Computed values

* aqueous-phase attack of the HF2⁻ ion that cleaves the Si–N bond of Si(NHSiH3)3-NH2 (a cluster representing silicon nitride), 3 added explicit waters, c(etchant) = 1 mol/L, along the associative path: PBE0-D3(BJ)/SMD//B3LYP-D4 (remark: this method missed its lab check; the change with temperature is unreliable; ωB97M-V's Si-N barriers are far below those from measured etch rates) lg(k/s⁻¹) per bond from Eyring theory at 80 °C and c(etchant) = 1 mol/L 4.8
* aqueous cleavage of the B-O bond of B(OH)2-OSi(OH)3 (a cluster model of borosilicate glass) by water (helped by NH4⁺), 3 added explicit waters, c(etchant) = 1 mol/L, along the associative path: LC-ωPBE-D3(BJ)/SMD//B3LYP-D4 (remark: this method missed its lab check; the change with temperature is unreliable) lg(k/s⁻¹) per bond from Eyring theory at 80 °C and c(etchant) = 1 mol/L 2.0
* aqueous-phase scission of the silicon–oxygen bond in Si(OSiH3)(OH)2-OSiH3 (a molecular model for SiO2) by NH3, 3 added explicit waters, c(etchant) = 1 mol/L, along the associative path: r²SCAN-D4/SMD//B3LYP-D4 (remark: this method missed its lab check; the change with temperature is unreliable) lg(k/s⁻¹) per bond from Eyring theory at 80 °C and c(etchant) = 1 mol/L -5.2
* aqueous-phase attack of the HF2⁻ ion that cleaves the Si–N bond of Si(NH2)(OH)2-NHSiH3 (a cluster representing silicon nitride), 3 added explicit waters, c(etchant) = 1 mol/L, along the associative path: ωB97M-V/C-PCM//B3LYP-D4 (remark: this method missed its lab check; the change with temperature is unreliable; probably overstates the barrier, as another protonated group would leave first; ωB97M-V's Si-N barriers are far below those from measured etch rates) lg(k/s⁻¹) per bond from Eyring theory at 80 °C and c(etchant) = 1 mol/L 3.9
* aqueous cleavage of the Si-O bond of Si(OSiH3)F2-OSiH3 (a cluster model of SiO2) by water (helped by acetic acid), 3 added explicit waters, c(etchant) = 1 mol/L, along the associative path: ωB97M-V/C-PCM//B3LYP-D4 (remark: this method missed its lab check; the change with temperature is unreliable) lg(k/s⁻¹) per bond from Eyring theory at 80 °C and c(etchant) = 1 mol/L 2.6
* Sn-O cleavage reaction in the wet etch of Sn silicate by aqueous HF2⁻ (model cluster Sn(OH)3-OSi(OH)3), with 3 extra explicit water molecules and 1 M etchant, route where the new group first attaches to the metal: PBE0-D3(BJ)/SMD//B3LYP-D4 (remark: this method missed its lab check; the change with temperature is unreliable; the metal has fewer neighbors than in many solids, so may react far more easily than its film; the metal may hold too few waters; ωB97M-V's barriers on metals are below measured ones; forms with a further bridge, which can be much lower, were left out) lg(k/s⁻¹) per bond from Eyring theory at 80 °C and c(etchant) = 1 mol/L 6.2
* aqueous cleavage of the Si-Cl bond of Si(OSiH3)(OH)2-Cl (a cluster model of SiO2 with leftover Cl) by acid hydrolysis with H3O⁺, 3 added explicit waters, c(etchant) = 1 mol/L, along the associative path: r²SCAN-D4/SMD//B3LYP-D4 (remark: this method missed its lab check; the change with temperature is unreliable; probably too high, as the hydronium must stay beside the bond) lg(k/s⁻¹) per bond from Eyring theory at 80 °C and c(etchant) = 1 mol/L 2.2, lg(k/s⁻¹) per bond from Eyring theory at 160 °C and c(etchant) = 1 mol/L 2.3
* the aqueous cleavage of the Si-Si bond of SiH2-SiH2 in the ring SiH2(SiH2)5 (a cluster model of amorphous silicon) by water, 3 further explicit waters, in pure water, associative path: LC-ωPBE-D3(BJ)/SMD//B3LYP-D4 (remark: this method missed its lab check; the change with temperature is unreliable) base-10 logarithm of the per-bond Eyring rate (s⁻¹) in neat water at 80 °C -9.1, base-10 logarithm of the per-bond Eyring rate (s⁻¹) in neat water at 160 °C -6.6